FrHBr2 (space group C2/m, monoclinic); DFT-PBEsol; magnetic moment per atom 0.0 μB per atom
ordered K0.5Na0.5N3 (space group I422, tetragonal); DFT (r2SCAN); magnetic moment per atom 0.0 μB per atom
AgSn5Sb3P (space group R3m, rhombohedral); rev-vdW-DF2; magnetic moment per atom 0.0 μB per atom
RhPdBe2 (space group P4/mmm, tetragonal); DFT (r2SCAN); magnetic moment per atom 0.0 μB per atom
Cs2Na3(CN2)2(N3) (space group P1, triclinic); DFT (r2SCAN); magnetic moment per atom 0.0 μB per atom
RbBrClF (space group P2_1/m, monoclinic); r²SCAN+rVV10; magnetic moment per atom 0.0 μB per atom
YSc2Se3Cl3 (space group P2/c, monoclinic); r²SCAN+rVV10; magnetic moment per atom 0.0 μB per atom
BeW2O7 (space group C2); DFT (r2SCAN); magnetic moment per atom 0.0 μB per atom
diantimony trioxide (space group Ama2, orthorhombic); r²SCAN+rVV10; magnetic moment per atom 0.0 μB per atom
Sc2HfSe4 (space group Cmmm, orthorhombic); DFT-PBEsol; magnetic moment per atom 0.0 μB per atom
Mg6Al6Ge4S19 (space group Pm, monoclinic); r²SCAN+rVV10; magnetic moment per atom 0.0 μB per atom
LaBiNb2O8 (space group P2, monoclinic); DFT (r2SCAN); magnetic moment per atom 0.0 μB per atom
BaGa2PH2 (space group C2/m, monoclinic); DFT (r2SCAN); magnetic moment per atom 0.0 μB per atom
Sc2CSb (space group P63/mmc); DFT (r2SCAN); magnetic moment per atom 0.0 μB per atom
SrSiP2 (space group I-42d, tetragonal); r²SCAN+rVV10; magnetic moment per atom 0.0 μB per atom
Cs2KSbF6 (space group R3, rhombohedral); DFT (r2SCAN); magnetic moment per atom 0.0 μB per atom
BaTlP (space group P6_3/mmc, hexagonal); r²SCAN+rVV10; magnetic moment per atom 0.0 μB per atom
ThIrP (space group P-6m2); DFT-PBEsol; magnetic moment per atom 0.0 μB per atom
AlPBr4Cl4 (space group P-4m2); DFT (r2SCAN); magnetic moment per atom 0.0 μB per atom
ordered Ba0.5Sr0.5HI (space group P4mm, tetragonal); DFT (r2SCAN); magnetic moment per atom 0.0 μB per atom
ScC2O3 (space group P-1, triclinic); r²SCAN+rVV10; magnetic moment per atom 0.0 μB per atom
Na4SnS4 (space group P-421c); r²SCAN+rVV10; magnetic moment per atom 0.0 μB per atom
tin sesquioxide (space group P2_1/c, monoclinic); DFT (r2SCAN); magnetic moment per atom 0.0 μB per atom
PtCu (space group P4/mmm, tetragonal); DFT (r2SCAN); magnetic moment per atom 0.0 μB per atom